DFT results

LiBeZrAu [F-43m] | PBEsol (remark: doubtful) | mean electronic dielectric constant ε∞ 19.67 | zero-frequency electronic refractive index (directional average) 4.436
MgTiGa2 intermetallic [P4/mmm], +0.8% strain applied along the [001] axis | r2SCAN | lowest Γ-point phonon frequency excluding acoustic modes (imaginary reported as negative) 145.9 cm-1
KSbTe2 [R-3m] | PBEsol (remark: doubtful) | mean electronic dielectric constant ε∞ 13.46 | lattice thermal conductivity at 300 K, averaged over x, y and z 1.788 W m⁻¹ K⁻¹ | κL perpendicular to c at 300 K 2.000 W m⁻¹ K⁻¹ | lattice thermal conductivity parallel to c (300 K) 1.365 W m⁻¹ K⁻¹ | average lattice thermal conductivity of the isotopically pure crystal at 300 K 1.804 W m⁻¹ K⁻¹ | zero-frequency electronic refractive index (directional average) 3.669
GaAl3As2Sb2 [P3m1] | PBEsol | atomic volume 26 Å^3/atom